Simulation summary

[DFT-r2SCAN] GaIn₄AsSb₄ (#160): ΔHf = -0.25 eV per atom